Calculated properties

gaseous YH2(NH2), name: amidodihydridoyttrium
functional: G0W0@ωB97X-D3(BJ)//ωB97X-D3(BJ)
remark: not checked against measurements
binding energy of occupied level 7, counted from the highest, with levels of like energy grouped: 32.5 eV
binding energy of occupied level 8, counted from the highest, with levels of like energy grouped: 33.1 eV

gaseous Mo(NH2)4, name: tetraamidomolybdenum
functional: G0W0@ωB97X-D3(BJ)//ωB97X-D3(BJ)
remark: not checked against measurements
binding energy of occupied level 7, counted from the highest, with levels of like energy grouped: 15.7 eV
binding energy of occupied level 8, counted from the highest, with levels of like energy grouped: 16.0 eV
binding energy of occupied level 9, counted from the highest, with levels of like energy grouped: 25.3 eV

gaseous IrCp(NH3), name: ammine(cyclopentadienyl)iridium
functional: G0W0@ωB97X-D3(BJ)//ωB97X-D3(BJ)
remark: not checked against measurements
binding energy of occupied level 7, counted from the highest, with levels of like energy grouped: 7.6 eV
binding energy of occupied level 8, counted from the highest, with levels of like energy grouped: 9.0 eV
binding energy of occupied level 9, counted from the highest, with levels of like energy grouped: 9.6 eV
binding energy of occupied level 10, counted from the highest, with levels of like energy grouped: 9.8 eV
binding energy of occupied level 11, counted from the highest, with levels of like energy grouped: 12.6 eV
binding energy of occupied level 12, counted from the highest, with levels of like energy grouped: 12.8 eV

gaseous TiCl2(OMe)2, name: dichlorodimethoxotitanium
functional: G0W0@ωB97X-D3(BJ)//ωB97X-D3(BJ)
remark: not checked against measurements
binding energy of occupied level 7, counted from the highest, with levels of like energy grouped: 12.8 eV
binding energy of occupied level 8, counted from the highest, with levels of like energy grouped: 15.9 eV
binding energy of occupied level 9, counted from the highest, with levels of like energy grouped: 16.2 eV
binding energy of occupied level 10, counted from the highest, with levels of like energy grouped: 16.3 eV
binding energy of occupied level 11, counted from the highest, with levels of like energy grouped: 22.7 eV
binding energy of occupied level 12, counted from the highest, with levels of like energy grouped: 23.9 eV

gaseous BH2(CO), name: carbonyldihydridoboron
functional: G0W0@ωB97X-D3(BJ)//ωB97X-D3(BJ)
remark: not checked against measurements
binding energy of occupied level 7, counted from the highest, with levels of like energy grouped: 18.1 eV
binding energy of occupied level 8, counted from the highest, with levels of like energy grouped: 18.5 eV
binding energy of occupied level 9, counted from the highest, with levels of like energy grouped: 20.9 eV
binding energy of occupied level 10, counted from the highest, with levels of like energy grouped: 21.7 eV
binding energy of occupied level 11, counted from the highest, with levels of like energy grouped: 35.3 eV

gaseous GeFCl3, name: trichlorofluorogermane
functional: G0W0@ωB97X-D3(BJ)//ωB97X-D3(BJ)
remark: not checked against measurements
binding energy of occupied level 7, counted from the highest, with levels of like energy grouped: 25.9 eV
binding energy of occupied level 8, counted from the highest, with levels of like energy grouped: 27.1 eV
binding energy of occupied level 9, counted from the highest, with levels of like energy grouped: 37.0 eV

gaseous Co(CO)(NO)(CNMe), name: carbonyl(methyl isocyanide)(nitrosyl)cobalt
functional: G0W0@ωB97X-D3(BJ)//ωB97X-D3(BJ)
remark: not checked against measurements; spin-contaminated
binding energy of occupied level 7, counted from the highest, with levels of like energy grouped: 8.8 eV
binding energy of occupied level 8, counted from the highest, with levels of like energy grouped: 9.4 eV
binding energy of occupied level 9, counted from the highest, with levels of like energy grouped: 13.4 eV
binding energy of occupied level 10, counted from the highest, with levels of like energy grouped: 13.6 eV
binding energy of occupied level 11, counted from the highest, with levels of like energy grouped: 13.7 eV
binding energy of occupied level 12, counted from the highest, with levels of like energy grouped: 14.0 eV

gaseous AsCl2(OtBu), name: (tert-butoxy)dichloroarsine
functional: G0W0@ωB97X-D3(BJ)//ωB97X-D3(BJ)
binding energy of occupied level 7, counted from the highest, with levels of like energy grouped: 12.8 eV
binding energy of occupied level 8, counted from the highest, with levels of like energy grouped: 12.8 eV
binding energy of occupied level 9, counted from the highest, with levels of like energy grouped: 13.1 eV
binding energy of occupied level 10, counted from the highest, with levels of like energy grouped: 13.5 eV
binding energy of occupied level 11, counted from the highest, with levels of like energy grouped: 14.0 eV
binding energy of occupied level 12, counted from the highest, with levels of like energy grouped: 14.5 eV

gaseous Si(OH)2(OEt)2, name: diethoxydihydroxysilane
functional: G0W0@ωB97X-D3(BJ)//ωB97X-D3(BJ)
binding energy of occupied level 7, counted from the highest, with levels of like energy grouped: 13.7 eV
binding energy of occupied level 8, counted from the highest, with levels of like energy grouped: 13.8 eV
binding energy of occupied level 9, counted from the highest, with levels of like energy grouped: 14.1 eV
binding energy of occupied level 10, counted from the highest, with levels of like energy grouped: 14.5 eV
binding energy of occupied level 11, counted from the highest, with levels of like energy grouped: 15.0 eV
binding energy of occupied level 12, counted from the highest, with levels of like energy grouped: 16.0 eV

gaseous SiH2I2, name: diiodosilane
functional: G0W0@ωB97X-D3(BJ)//ωB97X-D3(BJ)
binding energy of occupied level 7, counted from the highest, with levels of like energy grouped: 17.7 eV

gaseous nPrNH2, name: propylamine
functional: G0W0@ωB97X-D3(BJ)//ωB97X-D3(BJ)
binding energy of occupied level 7, counted from the highest, with levels of like energy grouped: 15.5 eV
binding energy of occupied level 8, counted from the highest, with levels of like energy grouped: 15.5 eV
binding energy of occupied level 9, counted from the highest, with levels of like energy grouped: 17.2 eV
binding energy of occupied level 10, counted from the highest, with levels of like energy grouped: 19.8 eV

gaseous ReCl4, name: rhenium tetrachloride
functional: G0W0@ωB97X-D3(BJ)//ωB97X-D3(BJ)
remark: not checked against measurements
binding energy of occupied level 7, counted from the highest, with levels of like energy grouped: 12.8 eV
binding energy of occupied level 8, counted from the highest, with levels of like energy grouped: 13.1 eV
binding energy of occupied level 9, counted from the highest, with levels of like energy grouped: 13.5 eV
binding energy of occupied level 10, counted from the highest, with levels of like energy grouped: 13.6 eV
binding energy of occupied level 11, counted from the highest, with levels of like energy grouped: 13.9 eV
binding energy of occupied level 12, counted from the highest, with levels of like energy grouped: 14.2 eV

gaseous ZrMe2, name: dimethylzirconium
functional: G0W0@ωB97X-D3(BJ)//ωB97X-D3(BJ)
remark: not checked against measurements; a ground state's spin is unsure
binding energy of occupied level 7, counted from the highest, with levels of like energy grouped: 35.4 eV
binding energy of occupied level 8, counted from the highest, with levels of like energy grouped: 36.4 eV

gaseous Ru(allyl)(CO), name: (allyl)(carbonyl)ruthenium
functional: G0W0@ωB97X-D3(BJ)//ωB97X-D3(BJ)
remark: not checked against measurements
binding energy of occupied level 7, counted from the highest, with levels of like energy grouped: 9.4 eV
binding energy of occupied level 8, counted from the highest, with levels of like energy grouped: 9.6 eV
binding energy of occupied level 9, counted from the highest, with levels of like energy grouped: 11.3 eV
binding energy of occupied level 10, counted from the highest, with levels of like energy grouped: 13.4 eV
binding energy of occupied level 11, counted from the highest, with levels of like energy grouped: 13.6 eV
binding energy of occupied level 12, counted from the highest, with levels of like energy grouped: 14.7 eV

gaseous HiPr-amd, name: N,N'-diisopropylacetamidine
functional: G0W0@ωB97X-D3(BJ)//ωB97X-D3(BJ)
binding energy of occupied level 7, counted from the highest, with levels of like energy grouped: 12.9 eV
binding energy of occupied level 8, counted from the highest, with levels of like energy grouped: 13.4 eV
binding energy of occupied level 9, counted from the highest, with levels of like energy grouped: 13.8 eV
binding energy of occupied level 10, counted from the highest, with levels of like energy grouped: 14.3 eV
binding energy of occupied level 11, counted from the highest, with levels of like energy grouped: 14.8 eV
binding energy of occupied level 12, counted from the highest, with levels of like energy grouped: 15.1 eV

gaseous InMe(tBu), name: (tert-butyl)(methyl)indium
functional: G0W0@ωB97X-D3(BJ)//ωB97X-D3(BJ)
remark: not checked against measurements
binding energy of occupied level 7, counted from the highest, with levels of like energy grouped: 13.1 eV
binding energy of occupied level 8, counted from the highest, with levels of like energy grouped: 13.5 eV
binding energy of occupied level 9, counted from the highest, with levels of like energy grouped: 13.7 eV
binding energy of occupied level 10, counted from the highest, with levels of like energy grouped: 14.9 eV
binding energy of occupied level 11, counted from the highest, with levels of like energy grouped: 15.4 eV
binding energy of occupied level 12, counted from the highest, with levels of like energy grouped: 17.7 eV

gaseous FeOCl2, name: dichlorooxoiron
functional: G0W0@ωB97X-D3(BJ)//ωB97X-D3(BJ)
remark: not checked against measurements
binding energy of occupied level 7, counted from the highest, with levels of like energy grouped: 12.5 eV
binding energy of occupied level 8, counted from the highest, with levels of like energy grouped: 12.6 eV
binding energy of occupied level 9, counted from the highest, with levels of like energy grouped: 12.6 eV
binding energy of occupied level 10, counted from the highest, with levels of like energy grouped: 13.2 eV
binding energy of occupied level 11, counted from the highest, with levels of like energy grouped: 13.2 eV
binding energy of occupied level 12, counted from the highest, with levels of like energy grouped: 13.3 eV

gaseous MoO2(acac)2, name: bis(acetylacetonato)dioxomolybdenum
functional: G0W0@ωB97X-D3(BJ)//ωB97X-D3(BJ)
remark: not checked against measurements
binding energy of occupied level 7, counted from the highest, with levels of like energy grouped: 12.2 eV
binding energy of occupied level 8, counted from the highest, with levels of like energy grouped: 12.7 eV
binding energy of occupied level 9, counted from the highest, with levels of like energy grouped: 13.0 eV
binding energy of occupied level 10, counted from the highest, with levels of like energy grouped: 13.0 eV
binding energy of occupied level 11, counted from the highest, with levels of like energy grouped: 13.4 eV
binding energy of occupied level 12, counted from the highest, with levels of like energy grouped: 13.9 eV

gaseous Fe(C4H6)(CO)2, name: (butadiene)dicarbonyliron
functional: G0W0@ωB97X-D3(BJ)//ωB97X-D3(BJ)
remark: not checked against measurements; a ground state's spin is unsure
binding energy of occupied level 7, counted from the highest, with levels of like energy grouped: 9.3 eV
binding energy of occupied level 8, counted from the highest, with levels of like energy grouped: 9.7 eV
binding energy of occupied level 9, counted from the highest, with levels of like energy grouped: 10.4 eV
binding energy of occupied level 10, counted from the highest, with levels of like energy grouped: 11.7 eV
binding energy of occupied level 11, counted from the highest, with levels of like energy grouped: 11.8 eV
binding energy of occupied level 12, counted from the highest, with levels of like energy grouped: 13.1 eV

gaseous As(OH), name: hydroxoarsenic
functional: G0W0@ωB97X-D3(BJ)//ωB97X-D3(BJ)
remark: not checked against measurements
binding energy of occupied level 7, counted from the highest, with levels of like energy grouped: 16.4 eV
binding energy of occupied level 8, counted from the highest, with levels of like energy grouped: 19.0 eV
binding energy of occupied level 9, counted from the highest, with levels of like energy grouped: 20.2 eV
binding energy of occupied level 10, counted from the highest, with levels of like energy grouped: 31.4 eV

gaseous InI2, name: indium diiodide
functional: G0W0@ωB97X-D3(BJ)//ωB97X-D3(BJ)
remark: not checked against measurements
binding energy of occupied level 7, counted from the highest, with levels of like energy grouped: 11.1 eV
binding energy of occupied level 8, counted from the highest, with levels of like energy grouped: 13.1 eV
binding energy of occupied level 9, counted from the highest, with levels of like energy grouped: 13.7 eV
binding energy of occupied level 10, counted from the highest, with levels of like energy grouped: 20.8 eV
binding energy of occupied level 11, counted from the highest, with levels of like energy grouped: 21.1 eV
binding energy of occupied level 12, counted from the highest, with levels of like energy grouped: 25.5 eV

gaseous Ir(acac)3, name: tris(acetylacetonato)iridium
functional: G0W0@ωB97X-D3(BJ)//ωB97X-D3(BJ)
remark: not checked against measurements
binding energy of occupied level 7, counted from the highest, with levels of like energy grouped: 11.2 eV
binding energy of occupied level 8, counted from the highest, with levels of like energy grouped: 12.1 eV
binding energy of occupied level 9, counted from the highest, with levels of like energy grouped: 12.5 eV
binding energy of occupied level 10, counted from the highest, with levels of like energy grouped: 12.9 eV
binding energy of occupied level 11, counted from the highest, with levels of like energy grouped: 12.9 eV
binding energy of occupied level 12, counted from the highest, with levels of like energy grouped: 13.5 eV